Calculated properties

SiO₂(0001) α-quartz surface bearing 9.7 geminal silanols/nm², reaction O-H* + SiH3(NiPr2) → O-SiH3* + HNiPr2 (first ligand exchange), 1.44 nm² surface cell by ωB97M-V//r²SCAN+rVV10 (remark: not checked against measurements) → adsorption energy before reaction, E(adsorbed) − E(separated) -0.66 eV, reaction energy ΔE, separated reactants → separated products -0.60 eV, energy of reaction from isolated reactants to adsorbed products, before any product desorbs -1.02 eV, desorption energy of the gaseous product 0.42 eV